Simulation summary

transition state of the gas-phase silylation Mo(CH2CHCH2)Cp(CO)2 + SiH2Cl2 → Mo(SiHCl2)Cp(CO)2 + CH3CHCH2, singlet path; ωB97X-D3(BJ); H-C distance (forming bond) 1.65 Å; H-C Mayer bond order (forming bond) 0.22
transition state of the gas-phase protolysis Sc(MeCp)3 + N2H4 → Sc(NH2NH)(MeCp)2 + MeCpH, singlet path; MeCpH: 1-methylcyclopentadiene; ωB97X-D3(BJ); H-C distance (forming bond) 1.37 Å; H-C Mayer bond order (forming bond) 0.53
product complex of the gas-phase silylation Ir(EtCp)(CO)2 + SiH4 → Ir(SiH3)(CO)2 + EtCpH, singlet; EtCpH: 1-ethylcyclopentadiene; ωB97X-D3(BJ); H-C distance (bond that the reaction forms) 1.10 Å; H-C Mayer bond order (bond that the reaction forms) 0.95
transition state of the gas-phase protolysis SiF(CH3)2(N(CH3)2) + HF → SiF2(CH3)(N(CH3)2) + CH4, singlet path; ωB97X-D3(BJ); H-C distance (forming bond) 1.32 Å; H-C Mayer bond order (forming bond) 0.47
transition state of the gas-phase protolysis Pt(MeCp)(CH3)3 + CH3C(O)OH → Pt(CH3C(O)O)(MeCp)(CH3)2 + CH4, singlet path; ωB97X-D3(BJ); H-C distance (forming bond) 1.41 Å; H-C Mayer bond order (forming bond) 0.44
the transition state of the gas-phase protolysis Ta(CH3)3Cl2 + PH3 → Ta(CH3)2(PH2)Cl2 + CH4, singlet path; ωB97X-D3(BJ); H-C distance (forming bond) 1.57 Å; H-C Mayer bond order (forming bond) 0.26
the product complex of the gas-phase protolysis NbCp(CO)4 + HCl → NbCl(CO)4 + CpH, singlet; ωB97X-D3(BJ); H-C distance (bond that the reaction forms) 1.10 Å; H-C Mayer bond order (bond that the reaction forms) 0.94
the transition state of the gas-phase protolysis Ir(MeCp)(cod) + N2H4 → Ir(NH2NH)(cod) + MeCpH, singlet path; MeCpH: 1-methylcyclopentadiene, cod: 1,5-cyclooctadiene; ωB97X-D3(BJ); H-C distance (forming bond) 1.22 Å; H-C Mayer bond order (forming bond) 0.67
the transition state of the gas-phase protolysis Al(C2H5)2Cl + HCl → Al(C2H5)Cl2 + C2H6, singlet path; ωB97X-D3(BJ); H-C distance (forming bond) 1.67 Å; H-C Mayer bond order (forming bond) 0.16
gas-phase adduct of Al(C₂H₅)₂(CH₃O) with CH₃OH preceding protonolysis to Al(C₂H₅)(CH₃O)₂ and C₂H₆, singlet; ωB97X-D3(BJ); H-C distance (bond that the reaction forms) 3.57 Å; H-C Mayer bond order (bond that the reaction forms) 0.00
transition state of the gas-phase silylation Ru(CH2CHCH2)2(cod) + SiH4 → Ru(CH2CHCH2)(SiH3)(cod) + CH3CHCH2, singlet path; cod: 1,5-cyclooctadiene; ωB97X-D3(BJ); H-C distance (forming bond) 1.65 Å; H-C Mayer bond order (forming bond) 0.21
transition state of the gas-phase silylation Sc(Me-amd)Cp2 + SiH4 → Sc(Me-amd)(SiH3)Cp + CpH, singlet path; Me-amd: N,N'-dimethylacetamidinate; ωB97X-D3(BJ); H-C distance (forming bond) 1.22 Å; H-C Mayer bond order (forming bond) 0.64
transition state of the gas-phase protolysis Rh(CH2CHCHCH2)Cp + CH3CH2OH → Rh(CH2CHCHCH2)(CH3CH2O) + CpH, singlet path; ωB97X-D3(BJ); H-C distance (forming bond) 1.32 Å; H-C Mayer bond order (forming bond) 0.56